monoclinic WMo5Nb in Pm
functional: optB88-vdW
remark: doubtful: it includes the strain energy of another functional's geometry
energy of mixing ΔE_mix (reference states: NbMo6 and NbW6, both in space group R-3m): 1.390 meV atom⁻¹